Relaxed structures from a DFT study of HCOO adsorbed on Ru(0001) precovered with 11.8 F per nm²

They can include metastable forms and reference structures, such as a clean host or a free molecule. Learned potentials proposed many of the starting structures, and made any amorphous part.

A slab (CF12HO2Ru64), relaxed in rev-vdW-DF2 with the first 32 atoms held:
80
Lattice="10.8425 0 0 -5.4212 9.3898 0 0 0 22.5" pbc="T T F"
Ru 0 1.565 6
Ru 2.711 1.565 6
Ru 5.421 1.565 6
Ru 8.132 1.565 6
Ru -1.355 3.912 6
Ru 1.355 3.912 6
Ru 4.066 3.912 6
Ru 6.777 3.912 6
Ru -2.711 6.26 6
Ru 0 6.26 6
Ru 2.711 6.26 6
Ru 5.421 6.26 6
Ru -4.066 8.607 6
Ru -1.355 8.607 6
Ru 1.355 8.607 6
Ru 4.066 8.607 6
Ru 1.355 0.783 8.138
Ru 4.066 0.783 8.138
Ru 6.777 0.783 8.138
Ru 9.487 0.783 8.138
Ru 0 3.13 8.138
Ru 2.711 3.13 8.138
Ru 5.421 3.13 8.138
Ru 8.132 3.13 8.138
Ru -1.355 5.477 8.138
Ru 1.355 5.477 8.138
Ru 4.066 5.477 8.138
Ru 6.777 5.477 8.138
Ru -2.711 7.825 8.138
Ru 0 7.825 8.138
Ru 2.711 7.825 8.138
Ru 5.421 7.825 8.138
Ru 0 1.568 10.267
Ru 2.708 1.568 10.269
Ru 5.42 1.558 10.263
Ru 8.141 1.559 10.258
Ru -1.349 3.911 10.29
Ru 1.356 3.892 10.277
Ru 4.067 3.914 10.276
Ru 6.782 3.916 10.259
Ru -2.708 6.256 10.268
Ru -0.014 6.267 10.271
Ru 2.73 6.271 10.274
Ru 5.422 6.261 10.271
Ru -4.062 8.604 10.315
Ru -1.354 8.604 10.265
Ru 1.36 8.601 10.285
Ru 4.065 8.605 10.267
Ru 4.055 0.783 12.319
Ru 6.764 0.817 12.308
Ru 9.475 0.789 12.331
Ru 1.339 0.895 12.322
Ru 5.448 3.095 12.301
Ru 8.12 3.118 12.306
Ru 2.752 3.151 12.349
Ru 4.07 5.434 12.338
Ru 1.37 5.484 12.287
Ru 6.77 5.465 12.329
Ru -2.584 7.75 12.335
Ru 5.316 7.781 12.329
Ru 0.031 3.114 12.397
Ru -1.351 5.478 12.359
Ru -0.005 7.83 12.352
Ru 2.753 7.813 12.392
F -4.027 8.573 13.7
F -0.672 4.308 13.933
F 1.359 7.963 13.923
F 1.283 2.26 13.963
F 3.472 4.27 13.976
F -1.42 7.085 13.969
F 4.098 7.183 13.969
F 3.841 0.667 14.219
F 9.601 0.708 14.224
F 8.135 3.136 14.203
F 1.402 5.538 14.17
F 6.752 5.625 14.222
O 6.656 0.988 14.337
O 5.529 2.936 14.33
C 6.123 1.982 14.914
H 6.16 2.007 16.014

A slab (CF12HO2Ru64), relaxed in rev-vdW-DF2 with the first 32 atoms held:
80
Lattice="10.8425 0 0 -5.4212 9.3898 0 0 0 22.5" pbc="T T F"
Ru 0 1.565 6
Ru 2.711 1.565 6
Ru 5.421 1.565 6
Ru 8.132 1.565 6
Ru -1.355 3.912 6
Ru 1.355 3.912 6
Ru 4.066 3.912 6
Ru 6.777 3.912 6
Ru -2.711 6.26 6
Ru 0 6.26 6
Ru 2.711 6.26 6
Ru 5.421 6.26 6
Ru -4.066 8.607 6
Ru -1.355 8.607 6
Ru 1.355 8.607 6
Ru 4.066 8.607 6
Ru 1.355 0.783 8.138
Ru 4.066 0.783 8.138
Ru 6.777 0.783 8.138
Ru 9.487 0.783 8.138
Ru 0 3.13 8.138
Ru 2.711 3.13 8.138
Ru 5.421 3.13 8.138
Ru 8.132 3.13 8.138
Ru -1.355 5.477 8.138
Ru 1.355 5.477 8.138
Ru 4.066 5.477 8.138
Ru 6.777 5.477 8.138
Ru -2.711 7.825 8.138
Ru 0 7.825 8.138
Ru 2.711 7.825 8.138
Ru 5.421 7.825 8.138
Ru -0.006 1.572 10.301
Ru 2.696 1.573 10.29
Ru 5.406 1.559 10.268
Ru 8.129 1.563 10.278
Ru -1.354 3.915 10.264
Ru 1.346 3.913 10.298
Ru 4.054 3.916 10.259
Ru 6.772 3.923 10.261
Ru -2.721 6.263 10.264
Ru -0.002 6.271 10.282
Ru 2.711 6.259 10.287
Ru 5.404 6.27 10.304
Ru -4.071 8.616 10.265
Ru -1.359 8.621 10.26
Ru 1.363 8.598 10.282
Ru 4.064 8.608 10.286
Ru 4.033 0.789 12.333
Ru 6.729 0.818 12.315
Ru 9.415 0.758 12.342
Ru 5.437 3.106 12.298
Ru -0.031 3.155 12.331
Ru 8.126 3.161 12.298
Ru 6.84 5.427 12.328
Ru -1.37 5.483 12.3
Ru 1.338 5.537 12.346
Ru -2.696 7.805 12.304
Ru -0.037 7.865 12.329
Ru 5.464 7.918 12.35
Ru 1.311 0.729 12.37
Ru 2.746 3.195 12.368
Ru 4.021 5.386 12.352
Ru 2.684 7.853 12.418
F 5.396 6.281 13.784
F 1.484 2.283 13.856
F 9.395 2.301 13.913
F -0.01 4.805 13.913
F 3.307 4.298 14.034
F 7.951 4.682 13.965
F 2.175 6.616 13.982
F 3.385 8.954 14.007
F -4.864 9.111 14.022
F 3.855 0.844 14.229
F -2.734 7.582 14.185
F -0.078 7.841 14.214
O 5.63 3.032 14.337
O 6.66 1.026 14.355
C 6.139 2.028 14.926
H 6.14 2.04 16.027

A slab (CF12HO2Ru64), relaxed in rev-vdW-DF2 with the first 32 atoms held:
80
Lattice="10.8425 0 0 -5.4212 9.3898 0 0 0 22.5" pbc="T T F"
Ru 0 1.565 6
Ru 2.711 1.565 6
Ru 5.421 1.565 6
Ru 8.132 1.565 6
Ru -1.355 3.912 6
Ru 1.355 3.912 6
Ru 4.066 3.912 6
Ru 6.777 3.912 6
Ru -2.711 6.26 6
Ru 0 6.26 6
Ru 2.711 6.26 6
Ru 5.421 6.26 6
Ru -4.066 8.607 6
Ru -1.355 8.607 6
Ru 1.355 8.607 6
Ru 4.066 8.607 6
Ru 1.355 0.783 8.138
Ru 4.066 0.783 8.138
Ru 6.777 0.783 8.138
Ru 9.487 0.783 8.138
Ru 0 3.13 8.138
Ru 2.711 3.13 8.138
Ru 5.421 3.13 8.138
Ru 8.132 3.13 8.138
Ru -1.355 5.477 8.138
Ru 1.355 5.477 8.138
Ru 4.066 5.477 8.138
Ru 6.777 5.477 8.138
Ru -2.711 7.825 8.138
Ru 0 7.825 8.138
Ru 2.711 7.825 8.138
Ru 5.421 7.825 8.138
Ru 0.008 1.57 10.286
Ru 2.707 1.562 10.287
Ru 5.436 1.577 10.258
Ru 8.142 1.576 10.261
Ru -1.345 3.914 10.299
Ru 1.365 3.914 10.277
Ru 4.084 3.913 10.269
Ru 6.8 3.918 10.284
Ru -2.705 6.263 10.289
Ru 0.003 6.263 10.269
Ru 2.719 6.267 10.262
Ru 5.436 6.259 10.26
Ru -4.061 8.606 10.287
Ru -1.352 8.613 10.279
Ru 1.366 8.614 10.263
Ru 4.09 8.619 10.302
Ru 4.111 0.793 12.315
Ru 6.765 0.781 12.306
Ru 0.085 3.118 12.345
Ru 2.78 3.148 12.323
Ru 5.423 3.145 12.318
Ru -1.33 5.508 12.32
Ru 1.367 5.49 12.302
Ru 4.042 5.49 12.296
Ru 0.03 7.825 12.31
Ru 2.648 7.796 12.312
Ru -2.677 7.869 12.345
Ru 1.389 0.827 12.42
Ru 9.439 0.878 12.351
Ru 8.18 3.077 12.387
Ru 6.747 5.532 12.373
Ru 5.486 7.728 12.353
F 4.143 8.648 13.768
F 7.874 4.538 13.89
F 0.052 4.66 13.908
F -1.395 7.111 13.917
F 1.44 7.159 13.941
F 0.709 1.944 14.009
F 8.96 2.071 14.026
F 6.25 6.659 14.029
F -3.539 8.977 13.968
F 6.805 0.628 14.195
F 4.175 0.669 14.213
F 3.859 5.7 14.193
O 5.281 3.222 14.347
O 3.02 3.172 14.353
C 4.15 3.187 14.927
H 4.154 3.178 16.028

A slab (CF12HO2Ru64), relaxed in rev-vdW-DF2 with the first 32 atoms held:
80
Lattice="10.8425 0 0 -5.4212 9.3898 0 0 0 22.5" pbc="T T F"
Ru 0 1.565 6
Ru 2.711 1.565 6
Ru 5.421 1.565 6
Ru 8.132 1.565 6
Ru -1.355 3.912 6
Ru 1.355 3.912 6
Ru 4.066 3.912 6
Ru 6.777 3.912 6
Ru -2.711 6.26 6
Ru 0 6.26 6
Ru 2.711 6.26 6
Ru 5.421 6.26 6
Ru -4.066 8.607 6
Ru -1.355 8.607 6
Ru 1.355 8.607 6
Ru 4.066 8.607 6
Ru 1.355 0.783 8.138
Ru 4.066 0.783 8.138
Ru 6.777 0.783 8.138
Ru 9.487 0.783 8.138
Ru 0 3.13 8.138
Ru 2.711 3.13 8.138
Ru 5.421 3.13 8.138
Ru 8.132 3.13 8.138
Ru -1.355 5.477 8.138
Ru 1.355 5.477 8.138
Ru 4.066 5.477 8.138
Ru 6.777 5.477 8.138
Ru -2.711 7.825 8.138
Ru 0 7.825 8.138
Ru 2.711 7.825 8.138
Ru 5.421 7.825 8.138
Ru -0.001 1.567 10.287
Ru 2.711 1.557 10.274
Ru 5.422 1.574 10.25
Ru 8.145 1.573 10.256
Ru -1.356 3.903 10.306
Ru 1.35 3.906 10.277
Ru 4.072 3.916 10.261
Ru 6.794 3.921 10.284
Ru -2.699 6.257 10.283
Ru 0.005 6.258 10.278
Ru 2.723 6.266 10.26
Ru 5.432 6.264 10.259
Ru -4.048 8.608 10.29
Ru -1.336 8.608 10.281
Ru 1.373 8.6 10.257
Ru 4.091 8.61 10.3
Ru 4.11 0.777 12.349
Ru 6.698 0.798 12.271
Ru 9.41 0.859 12.346
Ru 2.763 3.138 12.313
Ru 5.394 3.147 12.296
Ru 1.409 5.456 12.314
Ru 4.068 5.498 12.307
Ru -2.659 7.825 12.289
Ru 2.659 7.815 12.332
Ru 5.538 7.754 12.346
Ru 1.364 0.835 12.355
Ru 0.066 3.114 12.418
Ru 8.122 3.058 12.405
Ru -1.304 5.487 12.353
Ru 6.778 5.528 12.363
Ru 0.077 7.81 12.352
F 4.255 8.624 13.776
F 2.715 0.094 13.907
F 7.499 4.372 13.927
F -1.266 7.038 13.914
F 5.457 0.641 13.994
F 0.599 1.844 14.014
F 8.646 1.837 14.045
F -0.765 4.235 13.952
F 6.599 6.969 13.986
F 1.509 7.929 14.009
F 1.458 5.403 14.2
F 4.132 5.716 14.205
O 2.973 3.087 14.348
O 5.224 3.201 14.339
C 4.101 3.16 14.922
H 4.103 3.176 16.024
